Computed values

At the r²SCAN+rVV10 level, hydroxylated monoclinic ZrO₂ (1̄11) surface with 4.5 bridging OH/nm², after uptake of 3.0 HF/nm² (1.33 nm² supercell) (remark: a rebuilt layer, which a real surface needn't reach; from a provisional projection) shows a mean F-Zr ICOHP (added F bonded to 1 Zr) of -4.81 eV and a mean F-Zr bond order ICOBI (added F bonded to 1 Zr) of 0.56.